Compound, Symmetry, Theory, Lightness (L*), a* value, b* value, Chroma C*
Mg1 Ni3 Zn2, P4/mmm, DFT-r2SCAN, 80, -2, 16, 16